Simulation summary

Formula, Functional, Remark, Result
surface reaction Al(CH3)2Cl2* + ZrCl3* → Zr(CH3)Cl3* + Al(CH3)Cl2* on Al-terminated D0_23-ZrAl3(110), harmonic transition-state theory on RPBE//rev-vdW-DF2, "the saddle is only one stage's, and another may be higher; DFT didn't follow the whole path", base-10 logarithm of the per-site forward rate constant in s⁻¹ at 200 °C and unit coverages 3.6; base-10 logarithm of the per-site forward rate constant in s⁻¹ at 300 °C and unit coverages 5.1; base-10 logarithm of the per-site forward rate constant in s⁻¹ at 400 °C and unit coverages 6.1; log10 of the backward rate constant in site⁻¹ s⁻¹ at 300 °C and unit coverages 1.6
the reaction SiFCH3* → SiCH3* + F* on Si-terminated ZrSi2(021) (axes c < a < b), harmonic transition-state theory on rev-vdW-DF2, "this method missed its lab check on barriers; the barrier may be too low, as DFT didn't follow the whole path", log10 of the forward rate constant in s⁻¹ at 200 °C 7.6; log10 of the forward rate constant in s⁻¹ at 300 °C 8.5; log10 of the forward rate constant in s⁻¹ at 400 °C 9.1; log10 of the backward rate constant in site⁻¹ s⁻¹ at 300 °C and unit coverages 5.7
reaction NH3* + O* → NH2* + OH* on Al/Cu-terminated η2-CuAl(001) (axes b < c < a), harmonic transition-state theory on optB88-vdW//rev-vdW-DF2, the same calculation in rev-vdW-DF2 missed its lab check on barriers; a lower minimum lies just before the saddle, base-10 logarithm of the per-site forward rate constant in s⁻¹ at 200 °C and unit coverages 13.0; base-10 logarithm of the per-site forward rate constant in s⁻¹ at 300 °C and unit coverages 13.1; base-10 logarithm of the per-site forward rate constant in s⁻¹ at 400 °C and unit coverages 13.1
SiF2N(CH3)2* dissociation to SiFN(CH3)2* + F* over Si-terminated HfSi(210) (lattice constants b < c < a), harmonic transition-state theory on RPBE//rev-vdW-DF2, -, log10 of the forward rate constant in s⁻¹ at 200 °C 10.5; log10 of the forward rate constant in s⁻¹ at 300 °C 10.9; log10 of the forward rate constant in s⁻¹ at 400 °C 11.3; log10 of the backward rate constant in site⁻¹ s⁻¹ at 300 °C and unit coverages 7.3